First-principles data

Compound  Case  Functional  Remark  Result
Ge(111), with one H on each top Ge atom  etch step (*Ge)3Ge(OCH3) + HF(g) → (*Ge)2GeF(OCH3) + *GeH (HF breaking the Ge-Ge back bond), 1.25 nm² cell  rev-vdW-DF2//r2SCAN+rVV10  not checked against measurements  E_ads of the reactant prior to reaction (more negative = stronger binding) -0.54 eV; reaction energy ΔEr from the isolated reactants to the product 0.38 eV
hydroxylated α-Al₂O₃(0001), with 15.3 bridging OH per nm²  reaction O-H* + SiMeCl3 → O-SiMeCl2* + HCl (first ligand exchange), calculated in a cell of 1.37 square nanometers  r2SCAN+rVV10  not checked against measurements  E(pre-reaction complex) − E(surface) − E(gas-phase reactant) -0.52 eV; energy of reaction ΔEr (reactants and products both separated) -0.31 eV; reaction energy ΔE at the best site sampled, with reactants and products at infinite separation -0.41 eV
α-cristobalite SiO2(101) with 4.9 single silanols per nm²  reaction O-VO(OiPr)2* + H → O-VO(OiPr)* + iPrOH (ligand's removal by a hydrogen atom; following O-H* + VO(OiPr)3 → O-VO(OiPr)2* + iPrOH; the grafted V is bonded to one O of the surface), 1.63 nm² cell  ωB97M-V//r2SCAN+rVV10  not checked against measurements  adsorption energy before reaction, E(adsorbed) − E(separated) 0.04 eV; E_rxn (separated products vs. separated reactants) -1.70 eV; reaction energy excluding product desorption (separated reactants to adsorbed products) -2.88 eV; desorption energy E_des (gaseous product) 1.19 eV
bare GaAs(111)A-(2×2)  reaction PH2C(CH3)3(g) → PHC(CH3)3* + H* (dissociative adsorption; PHC(CH3)3 goes to the Ga atom and H to the As atom) at two bonded surface atoms (bare Ga and bare As), cell cross-section 1.66 nm² parallel to the surface  RPBE//r2SCAN+rVV10  not checked against measurements  adsorption energy before reaction, E(adsorbed) − E(separated) -0.08 eV; overall reaction energy, from the separated reactants to the product 0.45 eV
H-terminated Si(111) (one H per surface Si atom)  reaction Si-H* + Ti(NMe2)4 → Si-Ti(NMe2)3* + HNMe2 (ligand exchange on a hydrogen-ended surface), calculated in a cell of 1.15 square nanometers  rev-vdW-DF2//r2SCAN+rVV10  not checked against measurements  E(pre-reaction complex) − E(surface) − E(gas-phase reactant) -0.57 eV; energy of reaction ΔEr (reactants and products both separated) -0.03 eV
clean InAs(110)  reaction NH3(g) → NH2* + H* (dissociative adsorption; NH2 goes to the In atom and H to the As atom) at two bonded surface atoms (bare In and bare As), 1.57 nm² cell  ωB97M-V//r2SCAN+rVV10  not checked against measurements  adsorption energy before reaction, E(adsorbed) − E(separated) -1.15 eV; overall reaction energy, from the separated reactants to the product 0.49 eV
NH₂/NH-terminated β-Si₃N₄(0001) (6.0 NH₂/nm², 6.0 NH/nm²)  etch step (*N)2(*NH)Si(CH3) + HCl(g) → (*N)2(*NH)SiCl + CH4(g) (HCl replacing CH3), computational cell spanning 1.50 nm² in the surface plane  rev-vdW-DF2//r2SCAN+rVV10  not checked against measurements; a proton is already shared or passed in the adsorbed state  E_ads = E(surface + reactant) − E(surface) − E(reactant) -0.95 eV
uncovered Al(111) surface  reaction SiH3(NiPr2) → SiH3* + NiPr2* (dissociative adsorption), cell cross-section 1.10 nm² parallel to the surface  r2SCAN+rVV10  not checked against measurements  adsorption energy before reaction, E(adsorbed) − E(separated) -0.52 eV; overall reaction energy, from the separated reactants to the product 0.42 eV; energy of reaction from isolated reactants to product, at the best site identified -0.34 eV